Relaxed structures from a DFT study of interstitial F at the 90° Shockley partial in Ge (Fd-3m)

They can include metastable forms and reference structures, such as a clean host or a free molecule. Learned potentials proposed many of the starting structures, and made any amorphous part.

The defect in the dipole's cell (FGe576, net moment 1 μB), relaxed in r2SCAN:
577
Lattice="19.6666 -19.7399 -0.006 21.9507 19.7399 -0.0039 0 0 16.0607" pbc="T T T"
Ge 17.2 -13.559 0.037
Ge 24.118 -13.557 0.038
Ge 19.508 -12.743 0.031
Ge 26.383 -12.684 0.03
Ge 12.49 -10.243 0.026
Ge 7.803 -6.951 0.049
Ge 10.133 -6.043 0.045
Ge 33.153 -2.897 0.037
Ge 32.251 3.659 0.034
Ge 32.168 6.136 0.025
Ge 34.479 7.013 0.034
Ge 27.428 9.438 -0.003
Ge 29.763 10.284 0.026
Ge 15.836 12.713 0.022
Ge 22.717 12.74 0.029
Ge 18.108 13.573 0.027
Ge 25.03 13.559 0.041
Ge 21.95 -16.857 0.089
Ge 17.31 -16.019 0.073
Ge 10.119 -3.52 0.068
Ge 5.28 -2.873 0.106
Ge 36.956 2.886 0.077
Ge 9.045 3.03 0.115
Ge 4.551 3.729 0.095
Ge 18.012 16.026 0.07
Ge 24.926 16.021 0.081
Ge 20.284 16.865 0.081
Ge 32.969 -0.419 0.176
Ge 39.655 -0.411 0.16
Ge 2.597 0.421 0.184
Ge 37.307 0.426 0.198
Ge 4.948 -0.412 0.258
Ge 9.488 0.651 0.546
Ge 11.86 0.67 1.496
Ge 16.431 -0.414 1.772
Ge 18.785 0.415 1.842
Ge 29.782 -10.219 1.942
Ge 32.085 -7.074 1.935
Ge 27.51 -6.213 1.941
Ge 27.548 -3.782 1.931
Ge 20.746 -3.711 1.917
Ge 13.724 -3.629 1.901
Ge 29.857 -3.065 1.929
Ge 16.123 -2.863 1.899
Ge 23.073 -2.879 1.916
Ge 30.093 -0.668 1.883
Ge 23.283 -0.419 1.884
Ge 25.603 0.421 1.889
Ge 26.1 2.848 1.897
Ge 19.098 2.866 1.897
Ge 12.311 3.05 1.866
Ge 28.551 3.565 1.882
Ge 21.434 3.705 1.913
Ge 14.623 3.759 1.882
Ge 28.58 6.073 1.944
Ge 14.684 6.199 1.923
Ge 21.55 6.167 1.948
Ge 16.984 7.004 1.945
Ge 10.128 7.106 1.94
Ge 12.437 10.25 1.942
Ge 20.673 -13.568 2.046
Ge 16.018 -12.739 2.042
Ge 22.964 -12.74 2.04
Ge 15.981 -10.267 2.007
Ge 22.916 -10.287 1.998
Ge 18.307 -9.456 1.996
Ge 11.299 -9.42 2.036
Ge 25.205 -9.449 1.99
Ge 18.327 -6.992 1.957
Ge 25.21 -7.01 1.957
Ge 11.306 -6.912 2.041
Ge 20.653 -6.173 1.952
Ge 34.344 -6.194 2.008
Ge 13.663 -6.113 1.958
Ge 34.272 -3.748 2.038
Ge 7.859 6.258 2.049
Ge 30.932 6.917 2.024
Ge 23.884 6.987 1.959
Ge 30.93 9.427 2.034
Ge 17.002 9.451 1.98
Ge 23.916 9.453 1.994
Ge 19.296 10.287 1.991
Ge 26.248 10.266 2.006
Ge 19.256 12.743 2.029
Ge 26.22 12.742 2.042
Ge 21.552 13.567 2.041
Ge 18.495 -16.851 2.09
Ge 20.784 -16.023 2.088
Ge 13.697 -13.572 2.056
Ge 6.592 -6.151 2.062
Ge 6.511 -3.675 2.1
Ge 36.519 -2.877 2.075
Ge 8.828 -2.77 2.115
Ge 33.42 2.82 2.094
Ge 5.697 2.894 2.113
Ge 35.738 3.695 2.084
Ge 7.917 3.827 2.11
Ge 21.445 16.025 2.082
Ge 23.736 16.852 2.095
Ge 1.486 -0.422 2.184
Ge 36.145 -0.427 2.206
Ge 40.758 0.426 2.165
Ge 6.057 0.441 2.29
Ge 33.747 0.362 2.339
Ge 8.435 -0.327 2.481
Ge 12.924 -0.311 3.579
Ge 15.319 0.428 3.756
Ge 29.02 0.362 3.786
Ge 28.623 -7.042 3.948
Ge 30.94 -6.346 3.945
Ge 30.937 -3.951 3.933
Ge 17.265 -3.703 3.916
Ge 24.178 -3.71 3.931
Ge 19.62 -2.88 3.922
Ge 26.489 -2.893 3.925
Ge 12.556 -2.761 3.899
Ge 19.874 -0.422 3.87
Ge 26.699 -0.44 3.871
Ge 22.208 0.426 3.896
Ge 15.671 2.874 3.882
Ge 22.57 2.875 3.915
Ge 17.99 3.699 3.908
Ge 24.946 3.694 3.916
Ge 11.265 3.936 3.898
Ge 18.097 6.159 3.946
Ge 11.27 6.338 3.935
Ge 13.584 7.044 3.933
Ge 19.509 -12.741 4.048
Ge 26.378 -12.696 4.047
Ge 12.459 -10.286 4.043
Ge 19.466 -10.281 4.009
Ge 26.34 -10.265 4.001
Ge 14.798 -9.452 4.01
Ge 21.774 -9.456 4.001
Ge 28.63 -9.456 3.957
Ge 14.82 -6.967 3.971
Ge 21.792 -6.998 3.966
Ge 17.171 -6.169 3.96
Ge 24.099 -6.166 3.96
Ge 29.624 2.775 3.951
Ge 25.045 6.161 3.959
Ge 27.408 6.942 3.961
Ge 20.409 6.993 3.959
Ge 27.428 9.434 4.004
Ge 13.582 9.465 3.951
Ge 20.44 9.454 3.993
Ge 15.867 10.291 3.983
Ge 22.753 10.276 4.006
Ge 29.762 10.284 4.04
Ge 15.826 12.732 4.017
Ge 22.718 12.739 4.042
Ge 18.104 13.574 4.038
Ge 21.948 -16.862 4.104
Ge 17.307 -16.021 4.091
Ge 17.2 -13.561 4.055
Ge 24.113 -13.566 4.054
Ge 7.804 -6.951 4.064
Ge 10.133 -6.043 4.061
Ge 10.12 -3.52 4.083
Ge 33.143 -2.992 4.076
Ge 5.281 -2.874 4.12
Ge 36.953 2.879 4.099
Ge 9.047 3.031 4.129
Ge 32.093 3.517 4.07
Ge 4.549 3.723 4.11
Ge 32.081 6.042 4.052
Ge 34.417 6.948 4.053
Ge 25.03 13.558 4.054
Ge 18 16.026 4.082
Ge 24.927 16.021 4.094
Ge 20.274 16.863 4.092
Ge 39.622 -0.416 4.164
Ge 2.596 0.417 4.199
Ge 37.259 0.414 4.202
Ge 4.949 -0.413 4.273
Ge 32.597 -0.617 4.384
Ge 9.492 0.653 4.559
Ge 11.861 0.672 5.509
Ge 30.276 -0.652 5.572
Ge 16.425 -0.413 5.795
Ge 27.571 -3.763 5.926
Ge 20.752 -3.708 5.935
Ge 13.721 -3.63 5.917
Ge 29.878 -3.043 5.903
Ge 16.12 -2.864 5.917
Ge 23.079 -2.868 5.936
Ge 23.322 -0.412 5.9
Ge 18.778 0.416 5.872
Ge 25.655 0.428 5.888
Ge 19.101 2.867 5.913
Ge 26.062 2.869 5.94
Ge 12.312 3.052 5.881
Ge 21.439 3.707 5.928
Ge 14.624 3.761 5.897
Ge 14.684 6.201 5.937
Ge 15.975 -10.276 6.021
Ge 22.92 -10.283 6.013
Ge 29.782 -10.229 5.96
Ge 18.303 -9.459 6.011
Ge 25.209 -9.442 6.004
Ge 32.09 -7.097 5.958
Ge 18.327 -6.994 5.973
Ge 25.221 -6.999 5.97
Ge 20.655 -6.17 5.969
Ge 27.52 -6.199 5.95
Ge 34.352 -6.226 6.032
Ge 13.66 -6.116 5.974
Ge 28.466 3.65 5.955
Ge 28.547 6.127 5.991
Ge 21.551 6.168 5.962
Ge 16.984 7.008 5.954
Ge 23.886 6.987 5.973
Ge 10.129 7.099 5.957
Ge 17.001 9.456 5.985
Ge 23.917 9.453 6.008
Ge 12.439 10.232 5.964
Ge 19.297 10.286 6.004
Ge 26.249 10.263 6.018
Ge 19.255 12.742 6.04
Ge 18.496 -16.853 6.103
Ge 20.785 -16.023 6.102
Ge 13.68 -13.591 6.068
Ge 20.674 -13.567 6.061
Ge 16.005 -12.749 6.054
Ge 22.965 -12.737 6.055
Ge 11.293 -9.425 6.052
Ge 11.303 -6.915 6.056
Ge 6.592 -6.151 6.075
Ge 34.284 -3.79 6.075
Ge 6.512 -3.676 6.113
Ge 36.517 -2.882 6.091
Ge 8.829 -2.77 6.128
Ge 33.389 2.769 6.1
Ge 5.7 2.891 6.127
Ge 35.71 3.674 6.09
Ge 7.919 3.824 6.125
Ge 7.859 6.254 6.065
Ge 30.912 6.916 6.05
Ge 30.925 9.426 6.051
Ge 26.221 12.739 6.053
Ge 21.551 13.565 6.053
Ge 21.444 16.023 6.092
Ge 23.736 16.848 6.108
Ge 1.477 -0.427 6.194
Ge 36.132 -0.433 6.228
Ge 40.743 0.421 6.166
Ge 33.723 0.307 6.347
Ge 6.065 0.44 6.301
Ge 8.44 -0.327 6.494
Ge 12.915 -0.309 7.595
Ge 29.246 0.317 7.659
Ge 26.848 -0.422 7.823
Ge 15.307 0.431 7.771
Ge 30.945 -3.923 7.924
Ge 17.268 -3.701 7.931
Ge 24.207 -3.696 7.94
Ge 19.624 -2.876 7.937
Ge 26.524 -2.869 7.923
Ge 12.552 -2.761 7.914
Ge 19.894 -0.42 7.888
Ge 22.24 0.428 7.911
Ge 29.652 2.765 7.936
Ge 15.672 2.877 7.897
Ge 22.56 2.88 7.941
Ge 17.992 3.705 7.923
Ge 11.264 3.933 7.915
Ge 19.468 -10.278 8.022
Ge 26.345 -10.259 8.015
Ge 14.799 -9.45 8.024
Ge 21.778 -9.451 8.015
Ge 28.634 -9.448 7.97
Ge 14.822 -6.966 7.986
Ge 21.801 -6.991 7.979
Ge 28.632 -7.031 7.958
Ge 30.945 -6.324 7.951
Ge 17.174 -6.167 7.975
Ge 24.111 -6.154 7.972
Ge 24.922 3.707 7.953
Ge 18.096 6.165 7.96
Ge 25.034 6.171 7.986
Ge 11.269 6.334 7.953
Ge 13.584 7.037 7.953
Ge 20.412 6.993 7.975
Ge 27.387 6.974 8.001
Ge 13.585 9.455 7.973
Ge 20.441 9.453 8.008
Ge 27.419 9.454 8.032
Ge 15.874 10.271 8.001
Ge 22.755 10.273 8.022
Ge 15.838 12.705 8.036
Ge 21.955 -16.859 8.114
Ge 17.304 -16.022 8.1
Ge 17.198 -13.561 8.066
Ge 24.118 -13.562 8.067
Ge 19.508 -12.739 8.06
Ge 26.382 -12.691 8.061
Ge 12.461 -10.285 8.057
Ge 7.802 -6.949 8.079
Ge 10.131 -6.043 8.075
Ge 10.117 -3.521 8.098
Ge 33.166 -3.012 8.108
Ge 5.282 -2.876 8.132
Ge 36.949 2.875 8.105
Ge 9.046 3.029 8.145
Ge 32.101 3.52 8.077
Ge 4.554 3.726 8.123
Ge 32.088 6.044 8.065
Ge 34.419 6.951 8.066
Ge 29.759 10.287 8.057
Ge 22.719 12.736 8.055
Ge 18.108 13.569 8.053
Ge 25.034 13.55 8.069
Ge 18.009 16.022 8.093
Ge 24.93 16.014 8.107
Ge 20.281 16.861 8.105
Ge 39.629 -0.416 8.176
Ge 2.61 0.42 8.197
Ge 37.266 0.412 8.212
Ge 4.957 -0.414 8.279
Ge 32.705 -0.63 8.484
Ge 9.486 0.651 8.578
Ge 11.856 0.67 9.528
Ge 30.351 -0.656 9.571
Ge 16.42 -0.412 9.803
Ge 20.765 -3.702 9.945
Ge 27.592 -3.747 9.931
Ge 13.72 -3.629 9.93
Ge 29.908 -3.038 9.916
Ge 16.118 -2.863 9.929
Ge 23.097 -2.86 9.942
Ge 23.392 -0.409 9.896
Ge 18.77 0.42 9.873
Ge 25.764 0.417 9.865
Ge 19.098 2.871 9.932
Ge 26.087 2.866 9.949
Ge 12.311 3.05 9.898
Ge 14.623 3.761 9.914
Ge 15.98 -10.27 10.035
Ge 22.927 -10.276 10.026
Ge 29.782 -10.224 9.975
Ge 18.308 -9.454 10.025
Ge 25.216 -9.434 10.018
Ge 32.091 -7.084 9.969
Ge 18.334 -6.989 9.986
Ge 25.232 -6.99 9.982
Ge 20.663 -6.164 9.981
Ge 27.532 -6.186 9.962
Ge 34.367 -6.249 10.046
Ge 13.66 -6.114 9.987
Ge 28.491 3.637 9.951
Ge 21.437 3.71 9.953
Ge 28.558 6.118 9.998
Ge 14.684 6.201 9.957
Ge 21.549 6.171 9.984
Ge 16.984 7.006 9.974
Ge 23.884 6.988 10.001
Ge 10.128 7.102 9.973
Ge 17.003 9.452 10.009
Ge 23.915 9.454 10.032
Ge 12.438 10.242 9.977
Ge 19.298 10.283 10.019
Ge 18.509 -16.848 10.108
Ge 20.794 -16.017 10.111
Ge 13.689 -13.582 10.08
Ge 20.681 -13.561 10.072
Ge 16.013 -12.742 10.068
Ge 22.971 -12.731 10.067
Ge 11.294 -9.422 10.065
Ge 11.303 -6.913 10.07
Ge 6.59 -6.15 10.092
Ge 34.316 -3.823 10.089
Ge 6.509 -3.675 10.13
Ge 36.537 -2.888 10.106
Ge 8.826 -2.77 10.145
Ge 33.409 2.779 10.112
Ge 5.697 2.893 10.143
Ge 35.727 3.684 10.101
Ge 7.917 3.825 10.141
Ge 7.859 6.256 10.08
Ge 30.917 6.92 10.062
Ge 30.927 9.429 10.064
Ge 26.248 10.262 10.051
Ge 19.26 12.737 10.053
Ge 26.219 12.739 10.079
Ge 21.555 13.563 10.067
Ge 21.45 16.02 10.104
Ge 23.742 16.848 10.119
Ge 1.507 -0.424 10.191
Ge 40.791 0.43 10.154
Ge 36.189 -0.432 10.253
Ge 6.055 0.44 10.318
Ge 33.808 0.331 10.405
Ge 8.432 -0.327 10.512
Ge 12.917 -0.311 11.611
Ge 29.324 0.333 11.686
Ge 26.905 -0.43 11.844
Ge 15.31 0.428 11.786
Ge 30.967 -3.907 11.946
Ge 17.268 -3.699 11.941
Ge 24.211 -3.691 11.95
Ge 19.624 -2.876 11.943
Ge 26.531 -2.868 11.929
Ge 12.552 -2.761 11.929
Ge 19.889 -0.42 11.879
Ge 22.232 0.426 11.881
Ge 29.689 2.778 11.94
Ge 15.668 2.873 11.913
Ge 17.986 3.703 11.94
Ge 11.264 3.936 11.93
Ge 19.476 -10.27 12.036
Ge 26.348 -10.255 12.029
Ge 14.804 -9.444 12.037
Ge 21.785 -9.445 12.029
Ge 28.636 -9.439 11.985
Ge 14.824 -6.962 11.998
Ge 21.808 -6.986 11.993
Ge 28.637 -7.02 11.973
Ge 30.951 -6.31 11.968
Ge 17.175 -6.165 11.986
Ge 24.118 -6.149 11.985
Ge 22.577 2.876 11.956
Ge 24.956 3.687 11.975
Ge 18.094 6.163 11.979
Ge 25.047 6.156 12.004
Ge 11.269 6.338 11.969
Ge 27.411 6.931 12.032
Ge 13.582 7.047 11.969
Ge 20.407 6.996 11.993
Ge 13.582 9.469 11.991
Ge 20.439 9.456 12.027
Ge 15.874 10.276 12.023
Ge 22.752 10.278 12.041
Ge 21.949 -16.858 12.131
Ge 17.33 -16.008 12.108
Ge 24.116 -13.56 12.082
Ge 17.214 -13.548 12.077
Ge 19.521 -12.73 12.073
Ge 26.382 -12.689 12.076
Ge 12.466 -10.276 12.07
Ge 7.802 -6.949 12.094
Ge 10.132 -6.042 12.09
Ge 10.117 -3.52 12.114
Ge 33.21 -3.033 12.108
Ge 36.985 2.891 12.107
Ge 32.13 3.544 12.086
Ge 4.551 3.726 12.139
Ge 32.1 6.061 12.077
Ge 34.432 6.964 12.079
Ge 27.43 9.427 12.056
Ge 29.761 10.287 12.072
Ge 15.841 12.71 12.064
Ge 22.717 12.741 12.075
Ge 18.116 13.563 12.067
Ge 25.029 13.56 12.088
Ge 18.022 16.012 12.107
Ge 24.926 16.022 12.125
Ge 20.292 16.859 12.117
Ge 5.28 -2.873 12.15
Ge 39.711 -0.412 12.162
Ge 2.595 0.419 12.222
Ge 37.396 0.438 12.175
Ge 9.046 3.031 12.16
Ge 4.947 -0.412 12.301
Ge 32.806 -0.65 12.478
Ge 9.485 0.652 12.592
Ge 11.856 0.67 13.543
Ge 30.513 -0.647 13.557
Ge 16.429 -0.413 13.816
Ge 25.67 0.408 13.816
Ge 27.598 -3.725 13.941
Ge 13.723 -3.628 13.944
Ge 29.915 -2.997 13.927
Ge 16.123 -2.863 13.943
Ge 23.324 -0.419 13.881
Ge 18.784 0.417 13.883
Ge 19.097 2.868 13.942
Ge 12.31 3.05 13.913
Ge 14.621 3.76 13.928
Ge 15.989 -10.257 14.048
Ge 22.927 -10.275 14.042
Ge 29.784 -10.217 13.99
Ge 18.314 -9.448 14.038
Ge 25.219 -9.43 14.032
Ge 32.089 -7.061 13.994
Ge 18.333 -6.986 13.999
Ge 25.236 -6.984 13.998
Ge 20.659 -6.168 13.993
Ge 27.54 -6.169 13.978
Ge 13.663 -6.112 14.002
Ge 20.754 -3.707 13.955
Ge 23.082 -2.875 13.95
Ge 26.113 2.837 13.986
Ge 28.564 3.537 14.014
Ge 21.434 3.706 13.958
Ge 28.585 6.055 14.041
Ge 14.683 6.199 13.97
Ge 21.549 6.168 13.995
Ge 16.982 7.006 13.991
Ge 23.884 6.987 14.009
Ge 10.129 7.107 13.988
Ge 17.003 9.452 14.028
Ge 23.915 9.454 14.043
Ge 12.436 10.259 13.998
Ge 19.296 10.286 14.039
Ge 18.5 -16.847 14.132
Ge 20.789 -16.018 14.132
Ge 13.716 -13.552 14.09
Ge 20.678 -13.561 14.09
Ge 16.033 -12.725 14.079
Ge 22.97 -12.731 14.084
Ge 11.3 -9.419 14.08
Ge 11.305 -6.911 14.084
Ge 6.591 -6.15 14.108
Ge 34.367 -6.228 14.074
Ge 34.306 -3.796 14.128
Ge 6.51 -3.675 14.146
Ge 36.546 -2.893 14.112
Ge 33.477 2.822 14.094
Ge 35.772 3.72 14.102
Ge 7.859 6.259 14.095
Ge 30.931 6.923 14.079
Ge 30.929 9.431 14.077
Ge 26.247 10.266 14.057
Ge 19.258 12.742 14.076
Ge 26.219 12.742 14.09
Ge 21.552 13.569 14.087
Ge 21.447 16.026 14.126
Ge 23.738 16.853 14.141
Ge 8.826 -2.77 14.16
Ge 1.489 -0.421 14.227
Ge 36.362 -0.424 14.19
Ge 40.763 0.428 14.201
Ge 5.697 2.895 14.159
Ge 7.917 3.827 14.156
Ge 6.054 0.442 14.335
Ge 34.077 0.402 14.251
Ge 8.432 -0.327 14.527
Ge 12.921 -0.311 15.624
F 28.124 -0.014 15.77
Ge 15.316 0.428 15.799
Ge 30.664 0.374 15.823
Ge 12.555 -2.761 15.944
Ge 26.42 -0.57 15.893
Ge 19.894 -0.421 15.898
Ge 22.236 0.425 15.909
Ge 15.67 2.873 15.927
Ge 11.263 3.935 15.944
Ge 26.35 -10.248 16.045
Ge 21.769 -9.467 16.045
Ge 28.64 -9.428 15.999
Ge 21.778 -7.015 16.008
Ge 28.641 -7.004 15.991
Ge 14.834 -6.948 16.015
Ge 30.951 -6.263 15.991
Ge 17.183 -6.157 16.003
Ge 24.081 -6.199 16.002
Ge 24.146 -3.758 15.968
Ge 30.944 -3.845 15.971
Ge 17.273 -3.695 15.957
Ge 26.456 -2.997 15.962
Ge 19.628 -2.875 15.961
Ge 29.935 2.773 15.982
Ge 22.564 2.876 15.963
Ge 17.989 3.7 15.953
Ge 24.933 3.691 15.971
Ge 18.096 6.16 15.993
Ge 25.044 6.159 16.01
Ge 11.269 6.337 15.982
Ge 27.403 6.947 16.023
Ge 13.582 7.042 15.981
Ge 20.408 6.994 16.006
Ge 13.583 9.462 16
Ge 20.439 9.454 16.041
Ge 15.872 10.277 16.04
Ge 19.462 -10.285 16.053
Ge 14.821 -9.424 16.053
Ge 22.752 10.278 16.053
